| Compound | Space group | Case | Theory | Remark | Result |
|---|---|---|---|---|---|
| In-Ga-Zn oxide (amorphous, 2:1:3 metal atomic ratio) | - | Zn atom (bonded to 4 O; 2.85 Å from the defect) at an O vacancy holding two H (charge 0; as two H on metals; the missing O was bonded to 4 In; nearest metals In at 2.2 Å, In at 2.3 Å, In at 2.4 Å, In at 2.8 Å and Zn at 3.0 Å) | HSE06 on r2SCAN geometries | such values missed their lab check; a learned potential made the glass | ⁶⁷Zn quadrupolar coupling constant C_Q 12.9 MHz |
| a free-standing (010) film of 6 cation layers cut from polar orthorhombic (Pca21) Hf0.5Zr0.5O2 | - | polar axis c, Hf and Zr in alternate planes, 2×1 cell, bare, doped with 1 Si for Hf per 53 Å² cell, dopants in the middle layers | LDA on r2SCAN+rVV10 geometries | not checked against measurements | silicon doping energy ΔE for film + SiO2 (α-cristobalite) → doped film + HfO2 (monoclinic) 0.653 eV per Si; abs. change in face-to-face E_vac offset (doped vs. undoped) 0.17 eV |
| a-GaZnO (Ga:Zn = 1:5) | - | Zn atom (bonded to 4 O; 3.83 Å from the defect) at an O vacancy (charge +2; the missing O was bonded to 1 Ga and 2 Zn; nearest metals Zn at 2.2 Å, Zn at 2.3 Å, Ga at 2.7 Å, Ga at 3.1 Å and Zn at 3.3 Å) | DFT (r2SCAN) | such values missed their lab check; a learned potential made the glass; includes a lasting rearrangement of the glass | ⁶⁷Zn quadrupolar coupling constant C_Q 23.6 MHz; asymmetry parameter η of the electric field gradient tensor 0.20 |
| freestanding ZrO2 membrane with (001) faces and 6 cation layers, derived from the polar oIII polymorph (Pca2_1) | - | polar axis c, 1×2 cell, 2 OH⁻ on the positive face and 2 H⁺ on the negative face, co-doped with 1 La for Zr and 1 F for O per 53 Å² cell, dopants in the outermost cation layer at the positive face | PBEsol on r2SCAN+rVV10 geometries | not checked against measurements | E_sol, La from hexagonal La2O3 and HF, monoclinic ZrO2 and H2O given off -2.047 eV per La |
| amorphous Nb2O5 | - | reaction Nb-O + H2 → Nb-H + H-O of one molecule with one Nb-O bond, at one 1.86 Å bond picked as typical, with the attacked Nb bonded to 6 O, and the leaving O to 2 Nb at an angle of 145° to the bond | PBE0-D3(BJ) on r2SCAN+rVV10 geometries | barely checked against measurements; a learned potential made the glass; other bonds change too; probably about 0.2 eV too low, to judge by coupled cluster on molecules; the search is unsure in glasses with a metal; reducing the cations instead may be far more favourable; the attacked bond doesn't fully break | relative TS energy ΔETS (w.r.t. the gas-phase reactant and guest-free glass) 1.76 eV; ETS − E(lowest state of the molecule beside the bond) 1.71 eV |
| Al2O3 on a 4H-SiC(0001) substrate | - | O atom (bonded to 4 Al at 1.88 to 2.02 Å; 4.5 Å from the defect's centre; 2.8 Å into the amorphous Al2O3 from the interface at the Si face (0001) of 4H-SiC) at interstitial H (charge +1; 1.2 Å into the amorphous Al2O3 from the interface at the Si face (0001) of 4H-SiC) in a stack | HSE06 ΔSCF | atoms' shifts narrowly missed their lab check; one small model of the interface | O 1s core-level shift (CLS) referenced to the same atom in the defect-free cell 0.29 eV |
| bond-breaking step CH3OH* → CH3* + OH* on Ir(111) with a pre-adsorbed (Cp) layer of 1.9 nm⁻² | - | surface cell area 1.61 nm² | RPBE//rev-vdW-DF2 | not checked against measurements; the layer has a lower arrangement that the search missed | reaction energy at infinite separation of the adsorbed species 0.24 eV |
| hydroxylated α-cristobalite SiO2(101) (single silanols, 4.9 OH/nm²) | - | band of the antisymmetric Mo-Cl stretch of Cl bonded to Mo (one mode per cell) at the reacting site before the step O-MoCl4* + SiH4 → O-MoHCl3* + SiH3Cl (earlier: MoCl5 binds at O-H and loses Cl as HCl), cell area 1.6 nm² | DFT-PBEsol | such values missed their lab check in r2SCAN+rVV10 | vibrational frequency in the harmonic approximation 435 cm^-1 |
| dissociation of adsorbed Rh(CH2CHCH2)(CH2CHCH) into adsorbed Rh(CH2CHCH2) and CH2CHCH on mixed Al/Rh-terminated RhAl(110) precovered with 11.9 aluminum atoms per nm² | - | surface cell area 1.01 nm² | harmonic transition-state theory on optB88-vdW//rev-vdW-DF2 | the same calculation in rev-vdW-DF2 missed its lab check on clean surfaces' barriers; DFT didn't follow the whole path | log10 of the forward rate coefficient in s⁻¹ at 200 °C 10.2; log10 of the forward rate coefficient in s⁻¹ at 300 °C 10.7; log10 of the forward rate coefficient in s⁻¹ at 400 °C 11.1; log10 of the reverse rate constant in s⁻¹ at 300 °C, per site at unit coverages -1.5 |
| amorphous In-Ga-Zn oxide (In:Ga:Zn = 1:1:4) | - | O atom (bonded to 1 Ga and 2 Zn; 2.90 Å from the defect) at an O vacancy with one H 3.6 Å away (charge -1; as H on metal; the missing O was bonded to 2 In and 2 Zn; the metals nearest to the vacant site are In at 1.8 Å, In at 2.1 Å, Zn at 2.3 Å, Zn at 2.4 Å and In at 3.5 Å) | LAK on r2SCAN geometries | such values missed their lab check; a learned potential made the glass; it may ionize in a larger cell; metals trap two of the electrons, and in HSE06 such forms are almost never as stable as charge +1 | oxygen-17 quadrupolar coupling C_Q 4.52 MHz |
| Si2H6* dissociation to 2 SiH3* on NbSi2(10-12) (Si-terminated) with a preadsorbed CH3O coverage of 7.8 nm⁻² | - | surface cell area 1.53 nm² | rev-vdW-DF2 | the surface itself rearranges; the barrier may be too low, as DFT didn't follow the whole path | transition-state Si–Si bond length for the bond being broken 2.94 Å; absolute value of the transition-state imaginary frequency, frozen slab 217 cm^-1; q_Bader(ads) at the TS -0.30 e; ZPVE correction to the forward barrier height -0.04 eV |
| single Ne atom on free-standing single-layer 1H-MoTe2 with a monovacancy in the upper Te plane | - | - | RPBE-D3(0) on r2SCAN+rVV10 geometries | r2SCAN+rVV10 missed its lab check on the few such cases measured | adsorption energy E_ads (upper-face physisorbed state, negative if bound) -0.060 eV |
| gaseous MoCl5(py)⁻ | - | anion of: pentachloro(pyridine)molybdenum | ωB97M-V//ωB97X-D3(BJ) | - | spin multiplicity of the lowest electronic state 3 |
| tetragonal Ta4N5 | I4/m, No. 87 | chromium replacing tantalum, rich limits from the elemental reference phases or the onset of spontaneous vacancy formation, neglecting secondary compound phases | RPBE on r2SCAN geometries | not checked against measurements | dissolution energy of Cr from bulk Cr (Ta-rich) 1.58 eV; dissolution energy of Cr from bulk Cr (N-rich) -0.18 eV |
| a-InGaO (In:Ga = 1:2) | - | O atom (bonded to 1 In and 2 Ga; 3.58 Å from the defect) at interstitial H (charge +1; as a hydroxyl; nearest metals Ga at 2.4 Å, Ga at 2.5 Å, In at 2.6 Å, Ga at 2.9 Å and In at 3.3 Å) | HSE06 on r2SCAN geometries | such values missed their lab check; a learned potential made the glass; includes a lasting rearrangement of the glass | oxygen-17 quadrupolar coupling C_Q 5.31 MHz |
| Mo3Si(110) surface reaction MoBr3* → MoBr2* + Br* (Si-terminated slab, 17.7 at./nm² of preadsorbed Si) | - | surface cell area 1.35 nm² | harmonic transition-state theory on optB88-vdW//rev-vdW-DF2 | the same calculation in rev-vdW-DF2 missed its lab check on clean surfaces' barriers; the surface itself rearranges; the search may have missed a lower arrangement of the layer | log10 of the reverse rate constant in s⁻¹ at 300 °C, per site at unit coverages 9.5 |